Simulation summary

β-Si3N4(0001) with 6.0 NH2 and 6.0 NH per nm², reaction N-H* + TiF4 → N-TiF3* + HF (first ligand exchange), 1.50 nm² cell
functional: r2SCAN+rVV10
remark: so low a frequency is only rough
lower bound on the transition state's imaginary frequency: 62 cm-1

single-silanol-terminated (101) surface of α-cristobalite SiO2 with a hydroxyl density of 4.9 nm⁻², etch step (*O)SiF3 + HCOOH(g) → *OH + SiF3(OCHO)(g) (HCOOH breaking the last Si-O back bond; once the site has reacted with 2 HF), 1.63 nm² cell
functional: r2SCAN+rVV10
remark: the saddle covers only a later part of the step; the saddle may be that of another motion; so low a frequency is only rough
lower bound on the transition state's imaginary frequency: 94 cm-1